* SnAs2O6F2 (P-3m1): optB86b-vdW electron band mass 0.43 m_e
* CsKPbF6 (P3m1): HISS electron band mass 0.92 m_e
* LaAuS3 (P21/m): optB88-vdW electron band mass 0.42 m_e
* GaAlTe2 (P-6m2): rVV10 (remark: doubtful: the gap is so narrow that the bands may be inverted) electron band mass 0.45 m_e
* ScPdAs (F-43m): PBEsol (remark: doubtful: two programs disagree under PBEsol) electron band mass 0.55 m_e
* Fr2LuInI6 (Fm-3m): PBEsol electron band mass 0.32 m_e
* Al4PAs2Sb (I-42m): WC electron band mass 0.22 m_e
* LiSrAs (P63/mmc): r2SCAN electron band mass 0.43 m_e
* Mg4STe3 (Cm): HSE06 electron band mass 0.23 m_e
* CsScTe2 (P63/mmc): BEEF-vdW electron band mass 0.68 m_e
* ZrSiC2 (P3m1): HSE06 (remark: doubtful) electron band mass 0.25 m_e
* Sr2ScNbO6 (Fm-3m): PBEsol electron band mass 0.57 m_e
* Li4CaSb2 (R-3m): PBEsol electron band mass 0.35 m_e
* Zr3PbO8 (C222): PBEsol electron band mass 1.69 m_e
* LuNbS4 (P2/c): r2SCAN electron band mass 1.13 m_e
* BaMgS2O8 (R-3): PBEsol electron band mass 0.49 m_e